Q: What does r2SCAN with HSE06 band edges + a hydrogenic model with r2SCAN's band mass give for substitutional lanthanum on the magnesium site (La_{Mg}) in MgZn3Se4 (space group P-43m, cubic) (alloy with ordered site occupancies) (remark: less sure for a partly filled d or f shell; the host's gap may be too narrow; this method missed its lab check)?
A: The (+/0) donor level above the valence band is 2.61 eV and the (+/0) donor level below the conduction band is 0.03 eV.

Q: What does DFT-r2SCAN give for a Ga atom (neighbours O at 1.82, 1.84 and 1.87 Å; H at 1.58 Å; nearest metal Ga at 3.02 Å; 1.58 Å from the defect) at an O vacancy holding one H (charge +1; as H on metal; the missing O was bonded to 3 Ga; nearest metals Ga at 1.5 Å, Ga at 1.9 Å, Ga at 3.4 Å, Ga at 3.6 Å and Ga at 3.6 Å) in amorphous indium-gallium oxide (1:5 In:Ga) (remark: such values missed their lab check; a learned potential made the glass; includes a lasting rearrangement of the glass)?
A: The ⁷¹Ga C_Q is -15.8 MHz and the EFG asymmetry parameter η is 0.62.

Q: What does r2SCAN+rVV10 give for a free-standing (111) slab of nonpolar orthorhombic (Pbcn) ZrO2 with 5 cation layers (hkl in the 5.0 × 5.6 × 5.2 Å cell setting, NH-for-O substitution at 2 per 48 Å² on each face) (remark: not checked against measurements; the Pbcn crystal isn't quite a minimum; it may have no barrier to the lower form; only metastable)?
A: The interlayer relaxation between cation layers 1 and 2 relative to the bulk (numbered from the surface, averaged over both faces) is -0.7 % and the interlayer relaxation between cation layers 2 and 3 relative to the bulk (numbered from the surface, averaged over both faces) is 1.1 %.

Task: estimate the RPBE//r2SCAN+rVV10 result for the ligand transfer F* + HBr → Br* + HF, which hands Br to a top Al atom (originally bonded to 4 F and 2 O) on amorphous AlOF (1.39 nm² cell) (remark: r2SCAN+rVV10 missed its lab check on barriers; a higher saddle may lie on the way; one site of one small amorphous model; the barrier may be largely the molecule's release from another site; the starting site has a lower form).
Answer: activation energy from the adsorbed state 0.63 eV, energy of the TS referenced to the separated reactants 0.82 eV, reverse activation barrier relative to the adsorbed products 0.02 eV and effective activation energy Ea,eff (largest uphill climb from any state to a later one, desorption included) 0.82 eV

Task: estimate the harmonic transition-state theory on rev-vdW-DF2 result for the reaction ZrF4* + AlH3* → AlH3F* + ZrF3* on Al-terminated D023-ZrAl3(110) (remark: this method missed its lab check on barriers).
Answer: log10 of the site-normalized forward rate constant in s⁻¹ at unit coverages, 200 °C 0.0, log10 of the site-normalized forward rate constant in s⁻¹ at unit coverages, 300 °C 2.4, log10 of the site-normalized forward rate constant in s⁻¹ at unit coverages, 400 °C 4.1 and log10 of the reverse reaction rate per site in s⁻¹ at unit coverages and 300 °C 10.0

Q: What does rev-vdW-DF2//r2SCAN+rVV10 give for α-cristobalite SiO2(101) with 4.9 F per nm², after replacing 1.8 O per nm² by 2 F each (1.63 nm² cell)?
A: The surface-modification-induced change in vacuum level relative to the electrostatic potential at the slab center is 0.08 eV.

Q: What does DFT-r2SCAN give for a vacancy–hydrogen defect pair (V_{Ga}–H_{i}) in monoclinic Ga2O3 (at the Ga site with 4 O neighbors (average distance 1.84 Å), spin moment 2 μB in the +2 charge state and 1 μB in the +1 charge state) (remark: the same atoms are lower as another defect; one vibration describes it poorly; from an extrapolated curve; such barriers missed their lab check, and real ones can be far lower)?
A: The classical thermal barrier for electron capture from the 1D configuration-coordinate model, starting charge state +2 is 0.07 eV and the Eb (Marcus), electron capture, q = +2 is 0.19 eV.

Task: estimate the r2SCAN+rVV10//rev-vdW-DF2 result for the O*-assisted conversion of Ir(hfac)* to Ir(CF3C(O)CC(CF3)O)* + OH* on iridium(100) (hfac: hexafluoroacetylacetonate) (remark: this method puts whole depositions too far uphill).
Answer: reaction energy with each species adsorbed separately -0.37 eV

Task: estimate the HISS result for substitutional bismuth on the lanthanum site (Bi_{La}) in hexagonal La2O3 (overall spin moment 1 μB when the defect charge is -1, 0 μB when it is -2) (remark: one charge is never the lowest (negative U); the same atoms are lower as another defect; the host also self-traps holes; such barriers missed their lab check, and real ones can be far lower).
Answer: activation barrier for capture of a hole at charge -2, Marcus model 1.81 eV

Task: estimate the RPBE on rescaled r2SCAN geometries result for an additional S atom in a-Ti37Al27C36 (in one cell, at the highest saddle of the easiest endless path, with nearby atoms Al 2.39, Al 2.41, Ti 2.45, Ti 2.45, Ti 2.55, Al 2.74 Å away, without zero-point energy) (remark: not checked against measurements; for H in metallic glasses such barriers are mostly above the measured ones; a learned potential made the glass).
Answer: permeability activation energy EΦ per atom referenced to ³S2(g) 0.33 eV

Q: What does DFT-HSE06 give for a threefold-coordinated Ge atom bonded to three Si atoms near the interface of strain-relaxed Si0.75Ge0.25(001) with SiO2 (0.5 Å into the Si0.75Ge0.25 from interface 2, total charge +1, reaction: Ge-H → bare Ge + H in a nearby bond) (remark: one path at one site in one model; the products have a lower arrangement; this method missed its lab check)?
A: The reverse activation energy is 0.55 eV.

Q: What does LAK on r2SCAN geometries give for an In atom (bonded to 6 O at 2.03 to 2.33 Å) in amorphous InGaZnO_x (In/Ga/Zn molar ratio 3/1/1) (defect-free quenched configuration #8) (remark: such values missed their lab check, which had only other elements; a learned potential made the glass)?
A: The indium-115 quadrupolar coupling C_Q is 154 MHz.

Q: What does DD-RSH-CAM give for substitutional gold on the carbon site (Au_{C}) in Si2CN4 (space group Aea2, orthorhombic) (remark: spin-orbit coupling matters here, and is left out; less sure for a partly filled d or f shell)?
A: The (0/−) acceptor level above the valence band is 3.21 eV, the (0/−) acceptor level below the conduction band is 4.25 eV, the (−/2−) double acceptor level above the valence band is 4.21 eV, the (−/2−) double acceptor level below the conduction band is 3.24 eV, the (2−/3−) triple acceptor level above the valence band is 4.64 eV and the (2−/3−) triple acceptor level below the conduction band is 2.81 eV.

Task: estimate the DFT-PBEsol result for Pca2₁ ZrO2 with La on 6.25% and Mo on 3.12% of the cation sites (unstressed, one Zr29La2MoO64 SQS, +P to −P along the lowest unconstrained path located, 32 f.u. switched) (remark: not checked against measurements).
Answer: polarisation switching barrier 12.4 meV per formula unit

Q: What does r2SCAN+rVV10 give for a bilayer of H-MoSTe (Te-Mo-S from the bottom) on MoSe2 midway between AbA BcB and AbA CaC stacking (sites lettered from the bottom, anions in capitals, strained to a common lattice) (remark: not checked against measurements)?
A: The energy relative to AbA BcB stacking is 10.46 meV per unit cell, the interlayer separation measured between the facing planes of atoms is 3.580 Å and the potential step (top vacuum minus bottom vacuum) is -1403.3 mV.

Task: estimate the r2SCAN+rVV10 result for non-centrosymmetric orthorhombic Pca21 ZrO2 with S on 1.56% of the anion positions (fully relaxed Zr32O63S supercell, single-domain, x_1 along the long axis and x_3 along P, with P referenced to fluorite) (remark: not checked against measurements).
Answer: d33 piezoelectric coefficient -3.0 pm/V, d31 piezoelectric coefficient -2.3 pm/V, d32 piezoelectric coefficient -3.2 pm/V, d15 piezoelectric coefficient -2.9 pm/V, d24 piezoelectric coefficient 8.8 pm/V and piezoelectric strain coefficient d33,f of a laterally clamped film, along c -4.83 pm/V

Q: What does r2SCAN+rVV10//rev-vdW-DF2 give for HCl dissociation (HCl* → Cl* + H*) on IrSi(011) (b < a < c), Si terminated, at a P precoverage of 10.2 per nm² (supercell area of 1.57 nm²) (remark: the same calculation in rev-vdW-DF2 missed its lab check on clean surfaces' barriers; the surface itself rearranges; the layer rearranges into a higher form than its reference, and a lower one may exist; an adsorbed state may be short-lived)?
A: The transition-state energy relative to the separately adsorbed products is 0.84 eV.

Task: estimate the r2SCAN with half a core hole result for an O atom (neighbours Ga at 1.87 Å (which has 5 O), Zn at 1.90 Å (3 O), Ga at 1.92 Å (6 O)) in amorphous Ga-Zn oxide (Ga:Zn = 5:1) (defect-free, quenched sample 4, 1 eV broadening, energy scale calibrated to ZnO's measured peak) (remark: not checked against measurements; a learned potential made the glass).
Answer: X-ray absorption cross-section σ at O K-edge peak 1 of 3 1.07 Mb, O K-edge XANES peak height (absolute cross section, 2nd of 3 peaks) 0.97 Mb and peak absorption cross section σ_peak at the oxygen K edge (3rd peak out of 3) 0.45 Mb

Q: What does transition-state theory on RPBE with r2SCAN+rVV10's prefactor give for a single Al adatom at a B-type step on Al(111) with Zn in every other edge site (remark: the same calculation in r2SCAN+rVV10 missed its lab check on barriers; the adatom is metastable, as it's lower once it enters or rearranges the surface; the added element's arrangement is assumed)?
A: The hop frequency per pathway for crossing the descending step at 25 °C is 1.3e+09 s⁻¹, the hop frequency per pathway for crossing the descending step at 100 °C is 6e+09 s⁻¹, the hop frequency per pathway for crossing the descending step at 250 °C is 3.5e+10 s⁻¹ and the hop frequency per pathway for crossing the descending step at 400 °C is 9.1e+10 s⁻¹.

Task: estimate the DFT-r2SCAN result for an O atom (bonded to 2 Ga and 1 Zn; 3.73 Å from the defect) at an O vacancy holding two H (charge 0; as two H on metals; the missing O was bonded to 4 Zn; nearest metals Zn at 1.6 Å, Zn at 1.8 Å, Zn at 2.3 Å, Zn at 2.6 Å and Zn at 3.4 Å) in amorphous gallium-zinc oxide (1:2 Ga:Zn) (remark: not checked against measurements; a learned potential made the glass; with the core hole its sign may differ).
Answer: initial-state O 1s core-level binding energy shift relative to the O average in the defect-free film 0.07 eV and initial-state O 1s core-level shift (CLS) from the same atom's binding energy in the pristine structure 0.22 eV

Task: estimate the HISS result for a sulfur–hydrogen defect pair (S_{O}–H_{i}) in monoclinic HfO2 (at the O site with 3 Hf neighbors (average distance 2.08 Å), spin moment 0 μB in the +3 charge state and 1 μB in the +2 charge state) (remark: it has rearranged away from the named sites; a lower electronic state was found; one charge is never the lowest (negative U); such values missed their lab check).
Answer: emission linewidth at 0 K for electron capture by the +3 charge state 0.61 eV

Q: What does r2SCAN+rVV10 on rescaled PBEsol geometries give for a foreign Pt atom on the (110) crystal face of Mo (space group Im-3m, cubic) (one Pt solute per 8.1 Å of ledge, unreconstructed vicinal (5 4 -1) face with ledges along [1-11] and terraces 11.5 Å across, energy zero taken as Pt embedded mid-terrace in the top layer, replacing one Mo) (remark: not checked against measurements)?
A: The site energy E_site of an impurity substituting for a host Mo atom in the step-edge row is -0.25 eV, the site energy for substitution of a top-layer Mo atom at the foot of the step is 0.58 eV, the E_site (solute adatom attached to the step, μ_Mo = E_bulk per atom) is 0.05 eV and the terrace adatom site energy E_site (bulk reference for the extra host Mo atom) is 0.43 eV.

Q: What does ωB97M-V//ωB97X-D3(BJ) give for gaseous Ir(vtms)(CO) (name: carbonyl(vinyltrimethylsilane)iridium) (remark: not checked against measurements)?
A: The adiabatic ionization energy (AIE) including structural rearrangement of the cation is 6.74 eV.

Task: estimate the DD-RSH-CAM result for Sr on Si's site in HfSiO4 (space group I41/amd) (remark: this charge state isn't settled).
Answer: closest strontium–oxygen distance, charge state +4 2.36 Å, Sr displacement from the ideal lattice site, charge state +4 1.06 Å, closest strontium–oxygen distance, charge state +3 2.27 Å, Sr displacement from the ideal lattice site, charge state +3 0.94 Å, closest strontium–oxygen distance, charge state +2 2.26 Å and Sr displacement from the ideal lattice site, charge state +2 0.79 Å